Calculated properties

Task: estimate the r²SCAN-D4//ωB97X-D3(BJ) result for the gas-phase dissociative ionization e⁻ + Ru(Me-amd)(CO)2 → Ru(Me-amd)(CO)⁺ + CO + 2 e⁻ (Me-amd: N,N'-dimethylacetamidinato) (remark: not checked against measurements).
Answer: thermochemical threshold energy at 0 K 9.03 eV

Q: What does CCSD(T)//ωB97X-D3(BJ) give for the gas-phase dipolar dissociation e⁻ + Rh(N2) → N2⁺ + Rh⁻ + e⁻ (remark: not checked against measurements; an atom's spin-orbit lowering may be too small)?
A: The thermochemical threshold energy at 0 K is 15.23 eV.

Q: What does PBE0-D3(BJ)//ωB97X-D3(BJ) give for the gas-phase electron–CF2ClBr collision process yielding the CF2Cl⁺ fragment ion, a neutral Br atom and 2 free electrons?
A: The thermochemical threshold energy at 0 K is 11.22 eV.

Task: estimate the PBE0-D3(BJ)//ωB97X-D3(BJ) result for the gas-phase dissociative electron attachment e⁻ + Ni(MeCp)F → Ni(MeCp) + F⁻ (remark: not checked against measurements).
Answer: thermochemical threshold energy at 0 K 2.01 eV

Q: What does PBE0-D3(BJ)//ωB97X-D3(BJ) give for the gas-phase ion-pair formation e⁻ + WO2(NEtMe)2 → WO2(NEtMe)⁻ + NEtMe⁺ (rearranged) + e⁻ (remark: not checked against measurements)?
A: The thermochemical threshold energy at 0 K is 7.43 eV.

Task: estimate the B2GP-PLYP-D3(BJ)//ωB97X-D3(BJ) result for the gas-phase dissociative ionization e⁻ + Mg(NH2)(OiPr) → Mg(NH2) + OiPr⁺ (rearranged) + 2 e⁻ (remark: not checked against measurements).
Answer: thermochemical threshold energy at 0 K 9.78 eV

Q: What does ωB97M-V//ωB97X-D3(BJ) give for the gas-phase dissociative ionization e⁻ + SbH2(OEt) → SbH2 + OEt⁺ (rearranged) + 2 e⁻ (remark: not checked against measurements)?
A: The thermochemical threshold energy at 0 K is 8.93 eV.

Q: What does ωB97M-V//ωB97X-D3(BJ) give for the gas-phase dissociative ionization e⁻ + TiCp2 → TiCp + Cp⁺ + 2 e⁻ (remark: not checked against measurements; a ground state's spin is unsure)?
A: The thermochemical threshold energy at 0 K is 13.19 eV.

Task: estimate the CCSD(T)//ωB97X-D3(BJ) result for the gas-phase dissociative electron attachment e⁻ + SiEtCl → SiEt + Cl⁻ (remark: not checked against measurements).
Answer: thermochemical threshold energy at 0 K 0.99 eV

Task: estimate the ωB97M-V//ωB97X-D3(BJ) result for the gas-phase dissociative electron attachment e⁻ + Te(iPr)Cl → TeCl + iPr⁻ (remark: not checked against measurements).
Answer: thermochemical threshold energy at 0 K 2.37 eV

Task: estimate the r²SCAN-D4//ωB97X-D3(BJ) result for the gas-phase ion-pair formation e⁻ + HfMe → Hf⁺ + CH3⁻ + e⁻ (remark: not checked against measurements; an atom's spin-orbit lowering may be too small).
Answer: thermochemical threshold energy at 0 K 9.57 eV

Q: What does ωB97M-V//ωB97X-D3(BJ) give for the gas-phase reaction of Al(NH2) with a free electron to produce Al and the NH2⁻ anion (remark: not checked against measurements)?
A: The thermochemical threshold energy at 0 K is 3.77 eV.